Computed values

At the r²SCAN level, a thin H–Ge5Si1–H layer compressed by 1% and holding 5×10¹² holes per square centimeter shows a Stark-effect gap shift ΔEg of -22 meV, a voltage on the gate of -0.0998 V and a capacitance-equivalent thickness t_CET of 1.89 nm.
According to PBEsol, Si: the Si(001) surface with 4 Ge added, structure ba5967 has a net change in energy since the start of -2.19 eV.
According to PBE saddles and defect formation energies, linear in coverage, polycrystalline Ag containing 0.08% Sn (grain size 40 nm, Σ5(310) boundaries) has an Ag grain-boundary diffusion activation energy at the post-anneal solute coverage of 0.346 eV.
At the r2SCAN+rVV10 level, Cs4PbCl6 in R-3c, no. 167 shows an enthalpy of formation of -2.11 eV atom⁻¹.
According to RPBE, the (101) surface of MgCuZn in Imma has a H adsorption energy (RPBE) of -0.04 eV, a CO adsorption energy using the revised PBE functional of Hammer, Hansen and Nørskov of -0.51 eV and a ΔE_H* − ΔE_CO* from RPBE of 0.47 eV.
According to r²SCAN, CsAlO2 in Fd-3m, no. 227 has a crystallographic density Dx of 4.75 g/cm3, an energy above the convex hull of competing phases of -162 meV atom⁻¹ and a cohesive energy of 5.26 eV atom⁻¹.
According to r²SCAN, TlBi2CuS4 in Cmc21, no. 36 has a net spin moment of 0.00 μB/atom.
At the r2SCAN+rVV10 level, LaPtH in P-6m2 shows a cell volume per atom of 18.8 Å³ per atom.
At the r2SCAN+rVV10 level, the (010) face of LaIr in Cmcm, no. 63 shows a surface energy of 0.98 J/m2.
At the r2SCAN+rVV10 level, InAsO4 in I41/amd, no. 141 shows a net spin moment of 0.00 μB/atom.
According to the learned potential PET-MAD (on structures that it relaxed and DFT didn't), spinel MgIn2O4 in Fd-3m (ion: Mg, by: vacancy) has a magnesium vacancy migration energy Em (machine-learning interatomic potential) of 0.51 eV and a Mg vacancy migration barrier for 3D diffusion (machine-learning potential) of 0.51 eV.
According to r²SCAN, MgRhSb in Pnma, no. 62 has a cell volume per atom of 18.9 Å³ per atom.
At the r²SCAN level, Eu2O2I in I4/mmm, no. 139 (remark: the magnetic order is undecided) shows a net spin moment of 2.60 μB/atom.
At the r²SCAN level, CaLaRh2Ge2 in P4/nmm shows a net spin moment of 0.00 μB/atom.
According to r²SCAN, Mg(ClO4)2 in P21/c has a crystallographic density Dx of 2.62 g/cm3, an energy above the convex hull of competing phases of 83 meV atom⁻¹ and a cohesive energy of 2.99 eV atom⁻¹. Measurements on it find a density of 2.6 g/cm³ (given as specific gravity).
According to r²SCAN, RbAgCl2 in R-3m, no. 166 has an electronic contribution to the dielectric constant from r2SCAN of 2.25.
At the HSE level, Cs2BeSiO4 in F-43m, no. 216 shows a computed Eg^dir of 7.39 eV.
At the r2SCAN+rVV10 level, Sr2SiSe4 in P21/m, no. 11 shows a cell volume per atom of 27.5 Å³ per atom.
According to r²SCAN, Eu2Ir2GaC in Immm, no. 71 has an enthalpy of formation of -0.63 eV atom⁻¹.
According to HSE (32% exact exchange), Si in Al44Ga4N48 has an energy above the composition-weighted average of the unstrained binaries of 3 meV per cation.
According to r²SCAN, TaO(AsO4) in Pca21, no. 29 has a high-frequency dielectric constant of 3.62, a lowest zone-center optical phonon frequency of 37 cm^-1 and a frequency of the highest optical mode at the Γ point (LO–TO splitting included) of 1063 cm^-1.
According to PBEsol, HfO2: monoclinic HfO2 with 2 N and 1 Si added, and 1 Hf and 1 O removed, structure c6c796 has a net change in energy since the start of -0.20 eV.
At the r2SCAN+rVV10 level, 2H-YCuO2 in P63/mmc, no. 194 shows an enthalpy of formation of -2.61 eV atom⁻¹.
At the GGA-PBEsol level, Na2MoO4 in Cmcm, no. 63 shows a net spin moment of 0.00 μB/atom.